DFT results

Cd4Se3S in P-43m
functional: PBE0
E_g (PBE0): 2.19 eV